DFT results

1. AgPtCu4 intermetallic (F-43m): LDA density of states within about 0.2 eV of the Fermi level 0.392 states/eV per atom
2. Mg5InZn intermetallic (P4/mmm): r2SCAN (remark: doubtful: the k-mesh, or the interpolation on it, may be too coarse) density of states within about 0.2 eV of the Fermi level 0.377 states/eV per atom
3. BaSrPdMg (R3m): r2SCAN+SOC density of states within about 0.2 eV of the Fermi level 0.718 states/eV per atom
4. V7Re intermetallic (I4/mmm): HISS density of states within about 0.2 eV of the Fermi level 0.964 states/eV per atom
5. HfSnS2Te2 (P3m1), +1% uniaxial strain along [11-20]: HSE06+D3(BJ) density of states within about 0.2 eV of the Fermi level 0.109 states/eV per atom, energy relative to the unstrained cell 0.408 meV/atom, uniaxial stress, positive in tension 0.668 GPa
6. Nb4W (I4/m), +1.5% biaxial strain in the (001) plane: rev-vdW-DF2 density of states within about 0.2 eV of the Fermi level 1.152 states/eV per atom, energy relative to the unstrained cell 5.474 meV/atom, mean in-plane stress, positive in tension 3.201 GPa
7. gold aluminum sulfide (AuAlS2) (I4/mcm), on the lattice of InAlS2: HSE06 density of states within about 0.2 eV of the Fermi level 0.065 states/eV per atom
8. CaAuLi (Imm2), on the lattice of CaAuAg: PBEsol density of states within about 0.2 eV of the Fermi level 0.471 states/eV per atom